[r2SCAN meta-GGA] CoNiPd (P3m1): density of states within about 0.4 eV of the Fermi level = 1.022 states/eV per atom, spin polarisation near the Fermi level = -67.02 %, largest spin moment on one atom = 2.103 μB
[HSE06 hybrid DFT] BaISbSr (R3m): lattice constant a = 4.969 Å, lattice constant c = 24.33 Å, density = 4.534 g/cm³, mean distance to the nearest neighbour = 3.409 Å, shortest distance between two atoms = 3.290 Å
[DFT (PBEsol)] AuY3Zn2 (P-3m1): elastic constant C33 = 126.2 GPa, elastic constant C44 = 29.70 GPa, Poisson's ratio (Hill average) = 0.313, longitudinal speed of sound in a polycrystal = 4.010 km/s, transverse speed of sound in a polycrystal = 2.093 km/s, elastic Debye temperature = 248.7 K
[DFT (PBEsol)] InSbSe, substitutional Pb impurity at the Sb site (site 2 of 2) in a sheet, 1 in every 12 substituted (remark: doubtful): electron affinity = 4.73 eV
[mBEEF] AgAuBr4Cl2Cs2 (I4/mmm): mean electron effective mass = 0.55 m_e
[r2SCAN meta-GGA] Mg2Pb3S5 (C2/m), substitutional Bi impurity at the Pb site (site 1 of 2), 1 in every 12 substituted: lattice constant a = 6.758 Å, lattice constant b = 3.935 Å, lattice constant c = 17.38 Å, mean distance from the doped site to its 6 nearest neighbours = 2.864 Å, change in volume per atom = -0.211 %
[r2SCAN meta-GGA] Ga2Te5 (I4/m), substitutional Hf impurity at the Ga site, 1 in every 8 substituted: lattice constant a = 8.148 Å, lattice constant c = 6.957 Å, mean distance from the doped site to its 4 nearest neighbours = 2.756 Å, change in volume per atom = 0.709 %
[r²SCAN+D4] ordered Cd0.75Hg0.25Se (Pm), neutral Se vacancy defect (site 3 of 4), 32-site supercell, all Δμ = 0 relative to the elemental phases (remark: doubtful: it includes the strain energy of another functional's geometry): formation energy = 2.06 eV
[WC] Mg3Ru2Ga3 (P-62m), Pt substituting for Ru, 1 in 6 (remark: doubtful: it includes the strain energy of another functional's geometry): substitution energy = -0.90 eV
[SevenNet-l3i5 (machine-learned potential)] As10BaGe7P2 (P-1): shear modulus (Hill average) = 13.01 GPa, Young's modulus (Hill average) = 33.59 GPa, highest zone-centre vibration of the computed cell = 317.3 cm⁻¹, energy of mixing from BaGe7P12 and BaGe7As12 in the R-3 structure = 10.64 meV/atom, Poisson's ratio (Hill average) = 0.291, longitudinal speed of sound in a polycrystal = 3.019 km/s
[HSE06 hybrid DFT] Se2Zr (C2/m): formation energy = -1.38 eV/atom
[Stillinger-Weber (force field)] Cd2HgSSe2 (Cmc2_1), (010) face, 11.0 Å slab: surface energy = 0.64 J/m2
[rev-vdW-DF2] ClLiO2 (P4_2/ncm), two-dimensional (2D) nanosheet, 1 monolayer: ionization energy = 5.40 eV
[HSE06 hybrid DFT] Pt3Rh (R-3m), (10-10) face, 7.9 Å slab: work function = 5.47 eV
[SG4] Pd8Sc2Te (P4/mmm), neutral H in an interstitial position, 33-atom supercell: density of states within about 0.4 eV of the Fermi level = 0.286 states/eV per atom
[r2SCAN meta-GGA] TaNiGe (Pnma), (001) surface, 10.7 Å film: work function = 4.28 eV